Computed values

compound, symmetry, theory, energy of formation [eV per atom]
Pb3SnTe4, P4/mmm, DFT-r2SCAN, -0.45
rhombohedral Al2GaB2As5, #160, DFT-PBEsol, -0.03
In3Ga2P5, I-4m2, DFT-r2SCAN, -0.41
Ga4NAs2P, P3m1, PET-MAD-S 1.6 (machine-learned potential), -0.27